Simulation summary

BaSrNi2O6 [P-6m2]
functional: r²SCAN+rVV10
mass density: 5.87 g/cm³
cohesive energy: 5.08 eV atom⁻¹

Ca3CdZnAs2S2 [R-3m]
functional: r²SCAN+rVV10
mass density: 4.18 g/cm³
decomposition energy ΔE_d (compound minus competing phases): 29 meV per atom
cohesive energy: 3.94 eV atom⁻¹

KZnZrF7 [Cmcm]
functional: DFT (r2SCAN)
mass density: 3.88 g/cm³
decomposition energy ΔE_d (compound minus competing phases): 18 meV per atom
cohesive energy: 4.87 eV atom⁻¹

Fe2Al3 [I4/mmm]
functional: DFT (r2SCAN)
mass density: 5.15 g/cm³
decomposition energy ΔE_d (compound minus competing phases): 58 meV per atom
cohesive energy: 4.22 eV atom⁻¹
DOS at E_F: 0.54 per eV per atom

Ta4Ir5Al [P2/m]
functional: DFT (r2SCAN)
mass density: 18.39 g/cm³
cohesive energy: 7.80 eV atom⁻¹
DOS at E_F: 0.489 per eV per atom

Zn5TeS4 [I-4]
functional: DFT (r2SCAN)
mass density: 4.58 g/cm³
decomposition energy ΔE_d (compound minus competing phases): 31 meV per atom
cohesive energy: 3.00 eV atom⁻¹

CdAl2F8 [P42/n]
functional: r²SCAN+rVV10
mass density: 3.63 g/cm³
decomposition energy ΔE_d (compound minus competing phases): 102 meV per atom
cohesive energy: 4.88 eV atom⁻¹

Pb2ThO4 [R-3m]
functional: DFT (r2SCAN)
mass density: 8.78 g/cm³
decomposition energy ΔE_d (compound minus competing phases): 71 meV per atom
cohesive energy: 5.72 eV atom⁻¹

Na2ZnGeO4 [Pna21]
functional: DFT (r2SCAN)
mass density: 3.91 g/cm³
decomposition energy ΔE_d (compound minus competing phases): 7 meV per atom
cohesive energy: 4.24 eV atom⁻¹

Y2ThNi2 [C2/m]
functional: DFT (r2SCAN)
mass density: 7.47 g/cm³
decomposition energy ΔE_d (compound minus competing phases): 4 meV per atom
cohesive energy: 5.02 eV atom⁻¹
DOS at E_F: 0.74 per eV per atom

AlSF [P42/mmc]
functional: DFT (r2SCAN)
mass density: 3.07 g/cm³
decomposition energy ΔE_d (compound minus competing phases): 27 meV per atom
cohesive energy: 4.86 eV atom⁻¹

Ag2TaNiSe4 [P-42m]
functional: DFT (r2SCAN)
mass density: 5.91 g/cm³
decomposition energy ΔE_d (compound minus competing phases): 47 meV per atom
cohesive energy: 4.05 eV atom⁻¹

K2PdTl2 [Cmce]
functional: optB86b-vdW
mass density: 5.99 g/cm³
decomposition energy ΔE_d (compound minus competing phases): 44 meV per atom
DOS at E_F: 0.40 per eV per atom

Sr2SnGeO6 [I4/m]
functional: DFT (r2SCAN)
mass density: 6.35 g/cm³
decomposition energy ΔE_d (compound minus competing phases): 45 meV per atom
cohesive energy: 5.23 eV atom⁻¹

IrBiSb [P21/c]
functional: r²SCAN+rVV10
mass density: 12.35 g/cm³
decomposition energy ΔE_d (compound minus competing phases): -16 meV per atom
cohesive energy: 4.57 eV atom⁻¹

Hf10PdZn3Pb2 [Amm2]
functional: r²SCAN+rVV10
mass density: 12.47 g/cm³
decomposition energy ΔE_d (compound minus competing phases): 55 meV per atom
cohesive energy: 5.38 eV atom⁻¹
DOS at E_F: 0.64 per eV per atom

Be2TaN3 [Cmc21]
functional: DFT (r2SCAN)
mass density: 7.03 g/cm³
decomposition energy ΔE_d (compound minus competing phases): 87 meV per atom
cohesive energy: 6.14 eV atom⁻¹

BaTi15C12O6 [P-31m]
functional: DFT (r2SCAN)
mass density: 4.66 g/cm³
decomposition energy ΔE_d (compound minus competing phases): 23 meV per atom
cohesive energy: 6.98 eV atom⁻¹
DOS at E_F: 0.10 per eV per atom

CdBi2 [Pnnm]
functional: r²SCAN+rVV10
mass density: 9.63 g/cm³
decomposition energy ΔE_d (compound minus competing phases): 77 meV per atom
cohesive energy: 2.06 eV atom⁻¹
DOS at E_F: 0.47 per eV per atom

Cs12Ag6BiTa5Te24 [F222]
functional: r²SCAN+rVV10
mass density: 5.52 g/cm³
cohesive energy: 3.51 eV atom⁻¹

Ni3Pt7B [Amm2]
functional: DFT (r2SCAN)
mass density: 17.44 g/cm³
decomposition energy ΔE_d (compound minus competing phases): 56 meV per atom
cohesive energy: 5.56 eV atom⁻¹
DOS at E_F: 0.71 per eV per atom

TiO2 [C2/m]
functional: DFT (r2SCAN)
mass density: 3.32 g/cm³
decomposition energy ΔE_d (compound minus competing phases): 65 meV per atom
cohesive energy: 6.72 eV atom⁻¹
observed: TiO2 (rutile, P42/mnm): density 4.24 g/cm³ (specific gravity of mineral); TiO2 (tetragonal): cohesive energy 1905 kJ/mol (atomization energy at 0 K)

PaSiSe [Pnma]
functional: DFT (r2SCAN)
mass density: 8.37 g/cm³
decomposition energy ΔE_d (compound minus competing phases): 121 meV per atom
cohesive energy: 5.51 eV atom⁻¹

ThP [Fm-3m]
functional: DFT (r2SCAN)
mass density: 8.65 g/cm³
decomposition energy ΔE_d (compound minus competing phases): -310 meV per atom
cohesive energy: 6.40 eV atom⁻¹
DOS at E_F: 0.60 per eV per atom
observed: density 8.81 g/cm³ (NaCl type, 298 K, P-deficient), cohesive energy 1270 kJ/mol, or 6.581 eV per atom (heats of formation)

HgTi4Se8I [R3m]
functional: r²SCAN+rVV10
mass density: 4.02 g/cm³
cohesive energy: 4.15 eV atom⁻¹
DOS at E_F: 0.392 per eV per atom

CaRh2B2 [Fddd]
functional: r²SCAN+rVV10
mass density: 6.23 g/cm³
cohesive energy: 5.97 eV atom⁻¹
DOS at E_F: 0.159 per eV per atom

Hf2CN [I41/amd]
functional: DFT (r2SCAN)
mass density: 13.20 g/cm³
decomposition energy ΔE_d (compound minus competing phases): -13 meV per atom
cohesive energy: 7.85 eV atom⁻¹
DOS at E_F: 0.20 per eV per atom

ThSnN [P4/nmm]
functional: DFT (r2SCAN)
mass density: 8.69 g/cm³
decomposition energy ΔE_d (compound minus competing phases): -98 meV per atom
cohesive energy: 6.03 eV atom⁻¹
DOS at E_F: 0.24 per eV per atom

Zr3SiO8 [I-42m]
functional: DFT (r2SCAN)
mass density: 5.53 g/cm³
decomposition energy ΔE_d (compound minus competing phases): 47 meV per atom
cohesive energy: 7.24 eV atom⁻¹

Zr2Co3Ga [P63/mmc]
functional: DFT (PBEsol)
mass density: 8.58 g/cm³
decomposition energy ΔE_d (compound minus competing phases): 8 meV per atom
DOS at E_F: 0.90 per eV per atom

Lu3ScO6 [R-3]
functional: DFT (r2SCAN)
mass density: 8.44 g/cm³
decomposition energy ΔE_d (compound minus competing phases): 51 meV per atom
cohesive energy: 7.22 eV atom⁻¹

Cu2Ti4O9 [C2/m]
functional: DFT (r2SCAN)
mass density: 3.81 g/cm³
decomposition energy ΔE_d (compound minus competing phases): 65 meV per atom
cohesive energy: 6.17 eV atom⁻¹